* cubic Sc₂O₃(100)/scheelite-type HfGeO₄(001) heterojunction: r2SCAN+rVV10 with HSE06 band edges valence offset (film less substrate) 0.456 eV, conduction offset (film less substrate) -0.102 eV